Computed values

Calculations on Ag2PtV3O8 (Cmc21) with PBE+U yield a cell volume per atom of 12.0 Å³/atom.
Calculations on a free-standing 2D crystal of ordered Mo0.5W0.5S2 (under an in-plane biaxial strain of +6%) with Stillinger-Weber (force field) (remark: without LO-TO splitting) yield a highest Γ-point phonon frequency of 493 cm^-1.
With PBEsol, we obtain for Al3As2P (Cmc21, #36) a mass density of 3.284 g/cm^3, an average distance from each atom to its closest neighbor of 2.399 angstrom, a unit cell dimension a of 11.88 angstrom, a cell parameter along the b axis of 6.856 angstrom, a c-axis lattice parameter of 6.502 angstrom and a mean bond length between the As site and its 4 nearest neighbours of 2.457 angstrom.
With PBE, we obtain for α-Ti (P63/mmc, #194) (biaxial ε∥ = -0.5%, (0001) plane) a unit cell dimension a of 2.919 angstrom, a c-axis lattice parameter of 4.661 angstrom, a mass density of 4.622 g/cm^3, an average distance from each atom to its closest neighbor of 2.876 angstrom, a shortest bond length from Ti to its first coordination sphere of 2.876 angstrom and a largest Ti–ligand distance in the first coordination shell of 2.919 angstrom. In the lab, unstrained Ti (α, hcp, P63/mmc) shows a = 2.95, c = 4.683 Å. In the lab, unstrained Ti (α, hexagonal, P63/mmc) shows a density of 4.5 g/cm³.